Calculated properties

r2SCAN+D4 run on In₃GaS₃Se₃ [R3], neutral S-site vacancy, calculated in a cell of 40 atoms finished: calculated largest gap near EF = 0.588 eV, calculated ε(lowest unoccupied) − ε(highest occupied) = 0.588 eV
DFT-HSE06 run on NaFeSO₄F [P-1], N-for-O substitution (site 4 of 4), 1 out of 16 (remark: doubtful: the result may owe much to the strain of another method's geometry) finished: calculated largest gap near EF = 1.494 eV, calculated ε(lowest unoccupied) − ε(highest occupied) = 1.170 eV
r2SCAN+D3(BJ) run on β-copper(I) iodide [P-3m1], S-for-I substitution, 1 out of 18 finished: calculated largest gap near EF = 1.991 eV, calculated ε(lowest unoccupied) − ε(highest occupied) = 0.000 eV; vs lab value: undoped CuI (F-43m): band gap 2.94 eV (300 K, direct)
DFT-HSE06 run on Ag₂SiS₃ [P2₁/c], Pt-for-Ag substitution (4-fold site), with 6.25% platinum finished: calculated largest gap near EF = 1.401 eV, calculated ε(lowest unoccupied) − ε(highest occupied) = 1.401 eV, total magnetization of the cell = 1 Bohr magnetons, largest local spin magnetic moment μ_spin = 0.470 Bohr magnetons
HISS run on Cd₂InAl₃O₈ [Cm], Au-for-Cd substitution (site 2 of 2), 1 out of 4 finished: calculated largest gap near EF = 2.464 eV, calculated ε(lowest unoccupied) − ε(highest occupied) = 2.464 eV, total magnetization of the cell = 1 Bohr magnetons, largest local spin magnetic moment μ_spin = 0.383 Bohr magnetons
DFT-HSE06 run on Pb₄CdSe₂Te₃ [Cm] finished: calculated largest gap near EF = 1.036 eV, calculated ε(lowest unoccupied) − ε(highest occupied) = 1.036 eV
DFT-PBEsol run on HP-bismuth oxide, Si-for-Bi substitution (3-fold site), 1 out of 16 (remark: doubtful) finished: calculated largest gap near EF = 1.639 eV; vs lab value: Bi2O3 (phase not stated): band gap 2.8 eV (n-type)
DFT-HSE06 run on ZrSnSe₄ [I-4], Sb-for-Sn substitution, 1 out of 5 finished: calculated largest gap near EF = 1.057 eV, calculated ε(lowest unoccupied) − ε(highest occupied) = 0.339 eV, total magnetization of the cell = 1 Bohr magnetons, largest local spin magnetic moment μ_spin = 0.105 Bohr magnetons